LAK on r2SCAN geometries gives a Zn atom (bonded to 3 O; 2.77 Å from the defect) at interstitial H (charge +1; as a hydroxyl; nearest metals Zn at 2.4 Å, Zn at 2.4 Å, Zn at 2.6 Å, Zn at 2.8 Å and Zn at 2.8 Å) in a-GaZnO (Ga:Zn = 1:5) (remark: such values missed their lab check; a learned potential made the glass; includes a lasting rearrangement of the glass) a ⁶⁷Zn quadrupolar coupling constant C_Q of 55.9 MHz.
optB86b-vdW gives a bilayer of α-In2Se3-type In2S3 (fourfold side up) on α-In2Se3-type In2S3 (fourfold side down) in AbBcA BaCcB stacking (sites lettered from the bottom, anions in capitals) (remark: not checked against measurements; a layer's own planes slip at some shifts, so it may keep its form only by symmetry) a computed bandgap of 0.94 eV.
r²SCAN predicts that sodium interstitial at the 90-degree Si-core basal-plane Shockley partial in carborundum (SiC) (P6_3mc, No. 186) (4H polytype, Burgers vector 1/3⟨1-100⟩, line along ⟨11-20⟩, glide plane (0001), core structure: glide set, with the double-period reconstruction, one defect per 12.3 Å of line) (remark: this method missed its lab check in Si) has an Eb to the dislocation (q = +1, Eb > 0 attractive) of 1.92 eV.
HSE06 gives an O vacancy near the interface of amorphous Al2O3 on amorphous InGaZnO4 (0.4 Å into the amorphous Al2O3 from interface 2, total charge +1, reaction: H in the O vacancy → the vacancy + H on a nearby anion) (remark: one path at one site in one model; not checked against measurements) a forward activation energy of 1.53 eV.
transition-state theory on r2SCAN+rVV10 gives the reaction HfCl4 → HfCl3* + Cl* on clean Co(0001) (10 Pa gas pressure, 0.84 nm² cell) (remark: this method missed its lab check on sticking probabilities) an Ea(from adsorbed state, 250 °C) in the Arrhenius rate law of 0.13 eV, a log10 of the pre-exponential factor for the reaction from the adsorbed state in s⁻¹ at 250 °C of 12.3, a log10 of the forward rate constant from the adsorbed state (s⁻¹) at 250 °C of 11.1, a log10(k_rev/s⁻¹) at 250 °C of 10.4 and a log10 of the forward turnover frequency in s⁻¹ at 250 °C, neglecting the reverse reaction of 4.1.
a collision-limit estimate on r2SCAN-D4//PBE0-D3(BJ) gives the gas-phase reaction Fe(dmbd)(CO)3 → Fe(CO)3 + dmbd (dmbd: 2,3-dimethylbutadiene) (remark: not checked against measurements) a log10 of the upper-bound first-order rate constant (s⁻¹) in the high-pressure limit at 200 °C of -8.3, a log10 of the upper-bound first-order rate constant (s⁻¹) in the high-pressure limit at 300 °C of -3.2 and a log10 of the upper-bound first-order rate constant (s⁻¹) in the high-pressure limit at 400 °C of 0.4.
r²SCAN predicts that an In atom (bonded to 4 O and 1 H; to 5 O without the defect; 2.35 Å from the defect) at an O vacancy holding one H (charge +1; as H on metal; the missing O was bonded to 1 In, 2 Ga and 1 Zn; nearest metals Ga at 1.7 Å, In at 2.5 Å, Ga at 2.6 Å, Zn at 2.7 Å and Ga at 3.4 Å) in low-density amorphous structure of InGaZnO4 at 5.53 grams per cubic centimetre (remark: such values missed their lab check, which had only other elements; a learned potential made the glass) has a ¹¹⁵In nuclear quadrupole coupling constant (C_Q) of -234 MHz and an electric-field-gradient (EFG) asymmetry η of 0.24.
rev-vdW-DF2 gives cyclo[CH2CH2CHCHCH] adsorbed on Al-terminated RuAl(100) (remark: this method missed its lab check) a formation energy with CH4(g) and H2(g) as reference states of 4.19 eV.
scalar-relativistic r2SCAN predicts that the molybdenum–antimony neutral-atom pair in isolation (Φ = V/VC, with VC the bare-nucleus Coulomb repulsion, lowest electronic state found) (remark: not checked against measurements) has a screening function at an interatomic distance of 1.4 Å of 0.00229, a screening function at an interatomic distance of 1.5 Å of 0.00163, a screening function at an interatomic distance of 1.6 Å of 0.00114, a screening function at an interatomic distance of 1.8 Å of 0.000455, a screening function at an interatomic distance of 2 Å of 9.8e-05 and a screening function at an interatomic distance of 2.2 Å of -7.39e-05.
r2SCAN+rVV10 predicts that ferroelectric orthorhombic (Pca2_1) Hf0.5Zr0.5O2(001) sandwiched between short-circuited Ni(001) electrodes (8 cation layers thick, ordered alloy, fcc Ni strained to match the film, abrupt interfaces, single domain, polarization relative to cubic fluorite) (remark: not checked against measurements) has an out-of-plane polarization at the film center normalized to the bulk value of 108 %.
PW6B95-D3(BJ)//ωB97X-D3(BJ) gives BCl3 + SiCl3 → BCl2 + SiCl4 (abstraction, gas phase) (remark: the same calculation in ωB97M-V missed its lab check on activation energies) a ΔH‡(298 K) relative to separated reactants on the doublet surface of 55.4 kJ/mol.
HISS gives two H trapped at one O vacancy in amorphous In–Ga–Zn–O with an In:Ga:Zn cation ratio of 2:1:2 (remark: a learned potential made the glass; not checked against measurements) a standard deviation over sites of the lowest single-hop migration barrier for H moving between metal atoms, charge state 0 of 0.14 eV.
PBE0-D3(BJ)//ωB97X-D3(BJ) predicts that gaseous Ta(NtBu)(NEtMe) (name: (tert-butylimido)(ethylmethylamido)tantalum) has a relative electronic energy of the triplet (singlet = 0) of 0.34 eV.
r²SCAN gives an O atom (bonded to 2 In and 1 Ga; 3.81 Å from the defect) at an O vacancy (charge 0; the missing O was bonded to 3 In and 1 Ga; nearest metals Ga at 1.7 Å, In at 2.2 Å, In at 2.5 Å, In at 2.6 Å and Zn at 3.1 Å) in In-Ga-Zn oxide (amorphous, 1:3:2 metal atomic ratio) (remark: such values missed their lab check; a learned potential made the glass) a ¹⁷O quadrupolar coupling constant C_Q of 4.58 MHz and an electric-field-gradient (EFG) asymmetry η of 0.28.
LAK on r2SCAN geometries predicts that InAs (F-43m) with Ge on 3.7% of the In sites (6.6×10²⁰ cm⁻³) (periodic array of neutral dopants, at the undoped r2SCAN+rVV10 lattice, no spin-orbit coupling) (remark: not checked against measurements; its carriers are neither clearly free nor bound; the conduction band edge is ill-defined) has an energy shift on doping of the lowest component of the split conduction band minimum of -0.284 eV, an unfolded spectral weight of the lowest component of the split conduction band minimum of 75 %, a ΔE of the second-lowest split CBM level (doped minus undoped) of 0.508 eV and a spectral weight of the second-lowest CBM-derived level of 23 %.
ωB97M-V//ωB97X-D3(BJ) gives the gas-phase dissociation Te(iPr)2⁻ (in loosely held pieces) → Te(iPr) + iPr⁻ (remark: not checked against measurements; a structure keeps a stray imaginary mode; the ion is at best metastable) an energy change on dissociation at 0 K of 2.22 eV.